Simulation summary

With r2SCAN+SOC, we obtain for GaAl4N2Sb3 (I-4m2) a formation energy of -0.23 eV per atom.
Calculations on ScPd₂InGa₂ (P3̄m1, trigonal) with hybrid DFT (HSE06) yield a calculated band gap of 0.00 eV.
Calculations on In₃GaS₃Se₃ (R3, rhombohedral) ((0001) biaxial strain, ε = -3%) with DFT-PBEsol yield a lowest optical phonon at the zone centre (negative if imaginary) of 44.32 cm⁻¹.
With PET-OMAD-S (machine-learned potential), we obtain for MgHg₄SeTe₄ (Imm2, orthorhombic) (under 2 GPa pressure) a volume of 31.5 Å³ per atom.
Calculations on Sc₂ZnAl (P4/mmm, tetragonal) ((110) biaxial strain, ε = +1%) with r2SCAN+D3(BJ) yield a volume of 18.8 Å³ per atom.
Calculations on Rb₄AuHCl₂ (P2/m, monoclinic) (lattice parameters set to Cs₄AuHCl₂ values) with DFT-PBEsol (remark: without LO-TO splitting) yield a highest zone-center phonon of 330 cm⁻¹.
With DFT-PBEsol, we obtain for SrPt₃Ag₂ (P6/mmm, hexagonal) a volume of 19.1 Å³ per atom.
Calculations on Sn2GeSi (Pmm2) (+0.75% biaxial strain in the (001) plane) with DFT (r2SCAN) yield a density of states within about 0.2 eV of the Fermi level of 0.036 states/eV per atom, an energy relative to the unstrained cell of 0.967 meV/atom and a mean in-plane stress, positive in tension of 0.731 GPa.
Calculations on Hf2W3VC6 (P3m1) with DFT-PBEsol yield a formation energy of -0.36 eV per atom.
Calculations on In3AlSb4 (R3m) with hybrid DFT (HSE06) yield a calculated band gap of 0.66 eV.
With GFN1-xTB (tight binding), we obtain for In₂Al₃GaAs₄P₂ (Cm, monoclinic) (under 4 GPa pressure) (remark: without LO-TO splitting) a highest zone-center phonon of 435 cm⁻¹.
Calculations on CoPt₂NiSi₂ (R3m, rhombohedral) ((0001) in-plane biaxial strain of +1.5%, no out-of-plane cell relaxation) with DFT (r2SCAN) (remark: without LO-TO splitting) yield a highest zone-center phonon of 367 cm⁻¹.
With DFT-PBEsol, we obtain for Ta₂Ni₂Sn (Cmmm, orthorhombic) a lowest optical phonon at the zone centre (negative if imaginary) of 78.80 cm⁻¹.
With DFT (r2SCAN), we obtain for NaAg₂BiBr₆ (R3, rhombohedral) a formation energy of -0.98 eV per atom.
With hybrid DFT (HSE06), we obtain for CsAcSe2 (P63/mmc) (-0.8% biaxial strain in the (11-20) plane) a calculated smallest direct gap of 3.475 eV.
With MACE-MPA-0 (machine-learned potential), we obtain for AuInSn₂ (P4mm, tetragonal) an elastic constant C44 of 9.05 GPa, a Poisson's ratio (Hill average) of 0.439, a longitudinal speed of sound in a polycrystal of 2.582 km/s, a transverse speed of sound in a polycrystal of 0.854 km/s and an elastic Debye temperature of 99.43 K.
With PET-OMat-S (machine-learned potential), we obtain for HfZrAsP (R3m, rhombohedral) (remark: without LO-TO splitting) a highest zone-center phonon of 372 cm⁻¹.
With DFT-PBEsol, we obtain for Cs₂Zn₃Zr₂S₈ (P1̄, triclinic) an elastic Debye temperature of 213.7 K.
With DFT (r2SCAN), we obtain for La3Cu (P4/mmm) a formation energy of -0.04 eV per atom.
With DFT-PBEsol, we obtain for InGaAl₄P₂As₄ (Cm, monoclinic) ((100) in-plane biaxial strain of +3%, no out-of-plane cell relaxation) an energy relative to the unstrained cell of 21.48 meV/atom and a mean in-plane stress, positive in tension of 4.721 GPa.
Calculations on RhPdZnAl (P4mm, tetragonal) (uniaxial ε_[110] = +3%, ε⊥ = 0) with DFT (r2SCAN) (remark: without LO-TO splitting) yield a highest zone-center phonon of 317 cm⁻¹.
Calculations on Rb₂CrBr₄ (I4/mmm, tetragonal) with PET-OMat-S (machine-learned potential) yield a volume of 35.0 Å³ per atom.
Calculations on ordered CdSe₀.₂Te₀.₈ (R3m, rhombohedral) ((0001) biaxial strain, ε = -1%) with DFT (r2SCAN) yield an energy relative to the unstrained cell of 1.555 meV/atom and a mean in-plane stress, positive in tension of -0.745 GPa.
With DFT (r2SCAN), we obtain for rock salt InSe (Fm3̄m, cubic) ((001) biaxial strain, ε = +0.75%) a density of 6.339 g/cm³ and a longest distance from Se to its first shell of neighbours of 2.953 Å. In experiments on unstrained InSe (phase not stated), the density is 5560 kg/m³.
With rSCAN, we obtain for MgCd₂Sn (P4/mmm, tetragonal) (lattice parameters set to MgAg₂Sn values) a density of states within about 0.2 eV of the Fermi level of 0.308 states/eV per atom and a mean Fermi velocity of 13.07 10⁵ m/s.
With DFT-PBEsol, we obtain for LiAcPb2Se4 (I4/mmm) an elastic Debye temperature of 202.3 K.
Calculations on MgNi₂In (P4/mmm, tetragonal) with hybrid DFT (HSE06) yield an elastic Debye temperature of 328.0 K.
With r2SCAN+SOC, we obtain for RuGe (P6/mmm, hexagonal) (lattice parameters set to FeGe values) a magnetic moment of 0.43 μB per atom.
With mBJ, we obtain for RbCdP (P4/nmm, tetragonal) a hole mass (harmonic mean over directions) of 0.665 m_e.
With hybrid DFT (HSE06), we obtain for K2NiF4-type Rb₂MgF₄ (I4/mmm, tetragonal) (uniaxial ε_[100] = +3%, ε⊥ = 0) a calculated smallest direct gap of 8.420 eV, an energy relative to the unstrained cell of 3.395 meV/atom and a uniaxial stress, positive in tension of 2.082 GPa.
Calculations on Zr₄InB₂Se (P6̄m2, hexagonal) with r2SCAN+rVV10 (remark: doubtful: it includes the strain energy of another functional's geometry) yield a formation energy of -0.90 eV per atom.
Calculations on InSb₃STe₅ (Cm, monoclinic) with r2SCAN+D3(BJ)-ATM yield a formation energy of -0.22 eV per atom.